Computed values

The O recoil in HfO₂ (baddeleyite structure, monoclinic angle β = 99°, a < b < c, 0 K, cell size 192 atoms, knock-on atom 3-coordinated by hafnium, initial kinetic energy 24.8 eV, directed about 3° from [001] and 69° from one of its outward bond vectors, recoil axis offset 1.0 Å from the oxygen atom 2.6 Å ahead, single simulation) was studied in r2SCAN molecular dynamics (remark: may be off, as a trajectory didn't conserve energy well), where its PKA kinetic energy at t = 311.49 fs equals 0.01 eV, its PKA kinetic energy at t = 468.99 fs equals 0.05 eV and its PKA kinetic energy at t = 701.48 fs equals 0.01 eV.

An In_Si-Crᵢ pair in Si (charge +1, spin 2, about Cs symmetry, nucleus: Si with 3 Si at 2.34 to 2.36 Å, 1 In at 2.67 Å and 1 Cr at 2.71 Å, 2.71 Å from the atom with the most spin, mean of 2 alike) was studied in PBEsol on HSE06 geometries (remark: the isotropic part lacks core polarization), where its ²⁹Si Fermi contact term equals 5.25 MHz and its A_dip(²⁹Si) (A∥ = A_iso + 2A_dip) equals 2.22 MHz.

Within r2SCAN+rVV10, the etch step CF4(g) → CF3 (on 1 O and 1 Ti) + F (on 1 Ti), with the surface's Ti-O parted (CF4 breaking its C-F bond) on bare anatase TiO₂(001) surface (1.28 nm² surface cell) (remark: the saddle covers only a later part of the step; the surface is metastable, as it has a lower form) is found to have a Bader charge on the reacting Ti atom in the transition state of 2.33 e, a Bader charge on the reacting O atom in the transition state of -0.93 e, a Bader charge on the reacting C atom in the transition state of 2.52 e and a Bader charge on the reacting F atom in the transition state of -0.64 e.

Within r²SCAN, Fᵢ diffusion in hexagonal Ta₂AlC (space group P6₃/mmc) (highest-lying saddle configuration for diffusion in 3D, fluorine neighboured by 3 Ta and 3 C, host carbon dislodged from lattice sites) is found to have a closest F-Ta contact of 2.06 Å, a closest F-C contact of 2.21 Å and a distance from F to the nearest ideal C lattice site (vacant) of 0.72 Å.